DFT results

[r2SCAN+rVV10 shifted to the HSE06 gap] BiCs₂Tl (P2₁/m): RI (long-wavelength limit) = 3.10, electronic dielectric constant = 9.63, index of refraction at 589 nm = 3.16, long-wavelength refractive-index anisotropy = 1.220, optical birefringence at 589 nm = 1.255, direct absorption onset at α = 1 μm⁻¹ = 0.81 eV
[r2SCAN+rVV10] C₁₆H₂₆Co₂O₄P₂ (P1̄): electron density-of-states effective mass = 4.7 m0, electron effective density of states (Nc) at 300 K = 2.6e+20 cm⁻³, ΔE to next CB = 0.08 eV, hole effective mass m_p* = 32 m0, density of states effective mass of holes = 13 m0, effective DOS N_v (T = 300 K) = 1.2e+21 cm⁻³
[r2SCAN meta-GGA] AgZnSb (Aem2), 121Sb Mössbauer spectrum: isomer shift (IS) at the Sb site relative to InSb = 0.58 mm/s, e²qQ for Sb = 2.49 mm/s, EFG tensor eigenvalue V_zz for Sb = -5.67 ×10²¹ V/m², asymmetry parameter η of the Sb EFG tensor = 0.49
[r2SCAN meta-GGA] BIrSr (Cmce): average QTAIM atomic volume of Sr = 19.2 Å^3, average QTAIM atomic volume of Ir = 28.1 Å^3, average QTAIM atomic volume of B = 11.9 Å^3
[r2SCAN meta-GGA] CaEuPb₂ (P4/mmm): formation energy = -0.68 eV/atom
[HSE06 hybrid DFT] Cs₂F₄O₂U (C2/m): computed min. direct gap = 5.04 eV, computed band gap including spin-orbit coupling = 4.67 eV, computed min. direct gap (incl. SOC) = 4.70 eV
[r2SCAN meta-GGA] La₃MgNi₈ (R3m): worst-axis ρ_0λ = 55.0 ×10⁻¹⁶ Ω m²
[r2SCAN shifted to the HSE06 gap] CeFN (P4/nmm): computed absorption edge offset above E_g = 0.07 eV, direct absorption onset at α = 10 μm⁻¹ = 2.66 eV, 589 nm absorption coefficient due to k-conserving transitions = 0.00 per μm, η_max of an ideal 0.5 μm thick solar cell (direct transitions only) = 11.0 %
[r2SCAN meta-GGA] Au₂RhZn₄ (I4/mmm): DOS(E_F) = 0.37 per eV per atom
[r2SCAN+U shifted to the HSE06 gap] H₆N₂NiO₆V₂ (Pnma): direct absorption onset at α = 1 μm⁻¹ = 3.11 eV, computed absorption edge offset above E_g = 0.06 eV, direct absorption onset at α = 10 μm⁻¹ = 4.17 eV, 589 nm absorption coefficient due to k-conserving transitions = 0.00 per μm, η_max of an ideal 0.5 μm thick solar cell (direct transitions only) = 2.8 %
[r2SCAN+rVV10] Na4UZr3Te8 (R-3m): DOS(E_F) = 0.43 per eV per atom
[r2SCAN meta-GGA] RuVZr (Imma): DOS(E_F) = 0.76 per eV per atom